compound & case & functional & remark & result \\
\hline
amorphous In-Ga-Zn oxide (In:Ga:Zn = 2:3:1) & In atom (bonded to 6 O; 3.87 Å from the defect) (the higher in coupling of 2 such) at an O vacancy with one H 5.5 Å away (charge +1; as H on metal; the missing O was bonded to 1 In and 2 Ga; the metals nearest to the vacant site are Ga at 1.8 Å, Ga at 2.1 Å, In at 2.3 Å, Ga at 2.8 Å and Ga at 3.3 Å) & LAK on r2SCAN geometries & such values missed their lab check, which had only other elements; a learned potential made the glass & ¹¹⁵In NMR quadrupolar coupling parameter C_Q 233 MHz \\
In-Zn-O in the amorphous phase (In:Zn at. ratio 5:1) & In atom (neighbours O at 2.13, 2.15, 2.15 and 2.19 Å; H at 2.01 Å; nearest metal Zn at 3.01 Å; 1.67 Å from the defect) at an O vacancy holding one H (charge -1; as H on metal; the missing O was bonded to 3 In; nearest metals In at 1.7 Å, In at 2.0 Å, In at 2.3 Å, In at 2.9 Å and Zn at 3.4 Å) & r²SCAN & such values missed their lab check, which had only other elements; a learned potential made the glass; the structure isn't a minimum in HSE06; it may ionize in a larger cell; metals trap two of the electrons, and in HSE06 such forms are almost never as stable as charge +1 & ¹¹⁵In NMR quadrupolar coupling parameter C_Q 327 MHz; η_Q 0.27 \\
amorphous In-Ga-Zn oxide (In:Ga:Zn = 5:1:6) & In atom (bonded to 5 O and 1 H; to 5 O without the defect; 2.03 Å from the defect) at interstitial H (charge -1; as H on metal; nearest metals Zn at 1.6 Å, In at 2.0 Å, Zn at 2.4 Å, Zn at 2.6 Å and Zn at 3.2 Å) & HSE06 on r2SCAN geometries & such values missed their lab check, which had only other elements; a learned potential made the glass; usually not the lowest form at this charge; includes a lasting rearrangement of the glass & ¹¹⁵In NMR quadrupolar coupling parameter C_Q 267 MHz \\
In₂O₃ (amorphous) & In atom (with a share of the trapped electrons; neighbours O at 2.10, 2.16, 2.16 and 2.58 Å; nearest metal In at 2.75 Å; 3.05 Å from the defect) at interstitial H (charge -1; as a hydroxyl; nearest metals In at 2.6 Å, In at 2.7 Å, In at 2.7 Å, In at 2.9 Å and In at 2.9 Å) & LAK on r2SCAN geometries & such values missed their lab check, which had only other elements; a learned potential made the glass; metals trap two of the electrons, and in HSE06 such forms are almost never as stable as charge +1; includes a lasting rearrangement of the glass & ¹¹⁵In NMR quadrupolar coupling parameter C_Q -280 MHz; η_Q 0.42 \\
amorphous In-Ga-Zn oxide (In:Ga:Zn = 1:2:1) & In atom (bonded to 5 O; 2.63 Å from the defect) at interstitial H (charge -1; as a hydroxyl; nearest metals In at 2.6 Å, In at 2.6 Å, Ga at 2.7 Å, Ga at 2.8 Å and Ga at 3.0 Å) & r²SCAN & such values missed their lab check, which had only other elements; a learned potential made the glass; metals trap two of the electrons, and in HSE06 such forms are almost never as stable as charge +1; includes a lasting rearrangement of the glass & ¹¹⁵In NMR quadrupolar coupling parameter C_Q 367 MHz; η_Q 0.49 \\
amorphous In-Ga-Zn oxide (In:Ga:Zn = 3:2:1) & In atom (with a share of the trapped electrons; neighbours O at 2.10, 2.16 and 2.22 Å; nearest metal In at 2.90 Å; 1.87 Å from the defect) at an O vacancy (charge 0; the missing O was bonded to 3 In; nearest metals In at 1.9 Å, In at 1.9 Å, In at 2.5 Å, In at 3.0 Å and Ga at 3.4 Å) & LAK on r2SCAN geometries & such values missed their lab check, which had only other elements; a learned potential made the glass & ¹¹⁵In NMR quadrupolar coupling parameter C_Q 319 MHz; η_Q 0.44 \\
amorphous oxide with a metal composition of In:Ga:Zn = 3:1:1 & In atom (bonded to 5 O; to 6 O without the defect; 2.45 Å from the defect) at an O vacancy (charge +2; the missing O was bonded to 4 In; nearest metals In at 2.2 Å, In at 2.4 Å, In at 2.5 Å, In at 2.8 Å and Zn at 3.3 Å) & r²SCAN & such values missed their lab check, which had only other elements; a learned potential made the glass; includes a lasting rearrangement of the glass & ¹¹⁵In NMR quadrupolar coupling parameter C_Q -228 MHz; η_Q 0.86 \\
In-Zn-O in the amorphous phase (In:Zn at. ratio 1:2) & In atom (bonded to 5 O; 3.22 Å from the defect) at an O vacancy with two H 4.1 and 4.2 Å away (charge 0; as two H on metals; the missing O was bonded to 4 In; the metals nearest to the vacant site are In at 2.3 Å, In at 2.6 Å, In at 2.6 Å, In at 2.8 Å and Zn at 3.0 Å) & LAK on r2SCAN geometries & such values missed their lab check, which had only other elements; a learned potential made the glass & ¹¹⁵In NMR quadrupolar coupling parameter C_Q -281 MHz \\
melt-quenched amorphous InGaZnO₄ (quench rate 3 K/ps) & In atom (bonded to 4 O; to 5 O without the defect; 2.29 Å from the defect) at an O vacancy (charge 0; the missing O was bonded to 2 In and 1 Ga; nearest metals In at 1.4 Å, In at 2.3 Å, Ga at 2.4 Å, In at 3.1 Å and Zn at 3.2 Å) & HSE06 on r2SCAN geometries & such values missed their lab check, which had only other elements; a learned potential made the glass & ¹¹⁵In NMR quadrupolar coupling parameter C_Q -192 MHz \\
amorphous oxide with a metal composition of In:Ga:Zn = 2:1:1 & In atom (bonded to 5 O; 3.99 Å from the defect) at an O vacancy holding one H (charge -1; as H on metal; the missing O was bonded to 1 Ga and 2 Zn; nearest metals Zn at 1.6 Å, Ga at 1.6 Å, Zn at 2.6 Å, Zn at 2.7 Å and Zn at 3.4 Å) & LAK on r2SCAN geometries & such values missed their lab check, which had only other elements; a learned potential made the glass; it may ionize in a larger cell; metals trap two of the electrons, and in HSE06 such forms are almost never as stable as charge +1 & ¹¹⁵In NMR quadrupolar coupling parameter C_Q -152 MHz \\
In-Ga-O in the amorphous phase (In:Ga at. ratio 1:1) & In atom (bonded to 5 O; 3.87 Å from the defect) at an O vacancy holding one H (charge -1; as H on metal; the missing O was bonded to 2 In and 1 Ga; nearest metals Ga at 1.5 Å, In at 1.8 Å, In at 2.3 Å, Ga at 3.0 Å and Ga at 3.3 Å) & LAK on r2SCAN geometries & such values missed their lab check, which had only other elements; a learned potential made the glass; it may ionize in a larger cell; metals trap two of the electrons, and in HSE06 such forms are almost never as stable as charge +1 & ¹¹⁵In NMR quadrupolar coupling parameter C_Q 291 MHz \\
amorphous oxide with a metal composition of In:Ga:Zn = 2:1:3 & In atom (bonded to 4 O; 3.06 Å from the defect) at interstitial H (charge -1; as H on metal; nearest metals Zn at 1.6 Å, In at 1.9 Å, In at 3.1 Å, In at 3.3 Å and Zn at 3.5 Å) & r²SCAN & such values missed their lab check, which had only other elements; a learned potential made the glass; usually not the lowest form at this charge & ¹¹⁵In NMR quadrupolar coupling parameter C_Q -129 MHz; η_Q 0.88 \\
amorphous oxide with a metal composition of In:Ga:Zn = 5:1:3 & In atom (bonded to 6 O at 2.11 to 2.51 Å), melt-quench model no. 6, without defects & LAK on r2SCAN geometries & such values missed their lab check, which had only other elements; a learned potential made the glass; the sign means little, as η is near 1 & ¹¹⁵In NMR quadrupolar coupling parameter C_Q -196 MHz \\
amorphous In-Zn oxide (In:Zn = 1:1) & In atom (bonded to 6 O; 3.97 Å from the defect) at an O vacancy (charge 0; the missing O was bonded to 1 In and 3 Zn; nearest metals In at 1.5 Å, Zn at 1.9 Å, Zn at 2.2 Å, Zn at 2.9 Å and Zn at 3.3 Å) & HSE06 on r2SCAN geometries & such values missed their lab check, which had only other elements; a learned potential made the glass & ¹¹⁵In NMR quadrupolar coupling parameter C_Q -27 MHz \\
In-Ga-O in the amorphous phase (In:Ga at. ratio 2:1) & In atom (bonded to 6 O; 3.88 Å from the defect) at interstitial H (charge -1; as a hydroxyl; nearest metals Ga at 2.3 Å, In at 2.4 Å, In at 2.5 Å, In at 2.7 Å and In at 2.8 Å) & LAK on r2SCAN geometries & such values missed their lab check, which had only other elements; a learned potential made the glass; it may ionize in a larger cell; metals trap two of the electrons, and in HSE06 such forms are almost never as stable as charge +1; the sign means little, as η is near 1 & ¹¹⁵In NMR quadrupolar coupling parameter C_Q 156 MHz \\
amorphous oxide with a metal composition of In:Ga:Zn = 1:4:1 & In atom (bonded to 6 O at 2.12 to 2.42 Å), melt-quench model no. 3, without defects & LAK on r2SCAN geometries & such values missed their lab check, which had only other elements; a learned potential made the glass & ¹¹⁵In NMR quadrupolar coupling parameter C_Q -103 MHz \\
amorphous In-Ga oxide (In:Ga = 1:5) & In atom (bonded to 5 O at 2.08 to 2.27 Å), defect-free, quenched sample 6 & r2SCAN with semicore states & such values missed their lab check, which had only other elements; a learned potential made the glass & ¹¹⁵In NMR quadrupolar coupling parameter C_Q -120 MHz \\
In-Zn-O in the amorphous phase (In:Zn at. ratio 2:1) & In atom (neighbours O at 2.14, 2.14, 2.15, 2.20, 2.29 and 2.31 Å; nearest metal Zn at 2.98 Å; 2.65 Å from the defect) at interstitial H (charge +1; as a hydroxyl; nearest metals Zn at 2.4 Å, In at 2.5 Å, In at 2.6 Å, In at 2.7 Å and Zn at 2.8 Å) & r²SCAN & such values missed their lab check, which had only other elements; a learned potential made the glass & ¹¹⁵In NMR quadrupolar coupling parameter C_Q -169 MHz; η_Q 0.65 \\
amorphous In-Ga oxide (In:Ga = 3:1) & In atom (neighbours O at 2.09, 2.14, 2.21, 2.24 and 2.28 Å; H at 1.84 Å; nearest metal Ga at 3.09 Å; 1.84 Å from the defect) at an O vacancy holding two H (charge 0; as two H on metals; the missing O was bonded to 3 In and 1 Ga; nearest metals In at 2.1 Å, Ga at 2.2 Å, In at 2.3 Å, In at 2.4 Å and In at 3.3 Å) & LAK on r2SCAN geometries & such values missed their lab check, which had only other elements; a learned potential made the glass & ¹¹⁵In NMR quadrupolar coupling parameter C_Q -138 MHz; η_Q 0.39 \\
amorphous In-Zn oxide (In:Zn = 1:5) & In atom (bonded to 5 O; to 4 O without the defect; 3.64 Å from the defect) at an O vacancy holding two H (charge +2; as one H on metal and a hydroxyl; the missing O was bonded to 2 In and 2 Zn; nearest metals Zn at 1.8 Å, In at 2.4 Å, In at 2.4 Å, Zn at 2.8 Å and Zn at 3.6 Å) & HSE06 on r2SCAN geometries & such values missed their lab check, which had only other elements; a learned potential made the glass & ¹¹⁵In NMR quadrupolar coupling parameter C_Q -244 MHz \\
amorphous oxide with a metal composition of In:Ga:Zn = 10:1:1 & In atom (bonded to 5 O at 2.07 to 2.18 Å), melt-quench model no. 6, without defects & LAK on r2SCAN geometries & such values missed their lab check, which had only other elements; a learned potential made the glass & ¹¹⁵In NMR quadrupolar coupling parameter C_Q -128 MHz \\
amorphous In-Ga-Zn oxide (In:Ga:Zn = 1:3:6) & In atom (bonded to 5 O; 3.40 Å from the defect) at interstitial H (charge +1; as a hydroxyl; nearest metals Zn at 2.3 Å, Ga at 2.5 Å, Ga at 2.6 Å, Zn at 2.7 Å and Ga at 3.1 Å) & r²SCAN & such values missed their lab check, which had only other elements; a learned potential made the glass & ¹¹⁵In NMR quadrupolar coupling parameter C_Q 160 MHz; η_Q 0.70 \\
amorphous In-Ga-Zn oxide (In:Ga:Zn = 2:1:2) & In atom (bonded to 5 O; 3.85 Å from the defect) (the higher in coupling of 2 such) at an O vacancy holding one H (charge +1; as H on metal; the missing O was bonded to 2 In and 1 Ga; nearest metals In at 2.0 Å, Ga at 2.0 Å, In at 2.1 Å, Ga at 3.2 Å and Zn at 3.6 Å) & HSE06 on r2SCAN geometries & such values missed their lab check, which had only other elements; a learned potential made the glass; includes a lasting rearrangement of the glass & ¹¹⁵In NMR quadrupolar coupling parameter C_Q -157 MHz \\
amorphous In-Ga-Zn oxide (In:Ga:Zn = 1:3:2) & In atom (bonded to 5 O; 2.65 Å from the defect) at interstitial H (charge -1; as a hydroxyl; nearest metals Zn at 2.4 Å, Ga at 2.4 Å, In at 2.7 Å, Zn at 2.8 Å and Zn at 2.8 Å) & HSE06 on r2SCAN geometries & such values missed their lab check, which had only other elements; a learned potential made the glass; metals trap two of the electrons, and in HSE06 such forms are almost never as stable as charge +1 & ¹¹⁵In NMR quadrupolar coupling parameter C_Q -286 MHz \\
amorphous oxide with a metal composition of In:Ga:Zn = 4:1:1 & In atom (bonded to 6 O; 3.28 Å from the defect) at interstitial H (charge -1; as a hydroxyl; nearest metals In at 2.6 Å, In at 2.7 Å, In at 2.8 Å, Zn at 3.2 Å and In at 3.2 Å) & LAK on r2SCAN geometries & such values missed their lab check, which had only other elements; a learned potential made the glass; it may ionize in a larger cell; metals trap two of the electrons, and in HSE06 such forms are almost never as stable as charge +1 & ¹¹⁵In NMR quadrupolar coupling parameter C_Q 136 MHz \\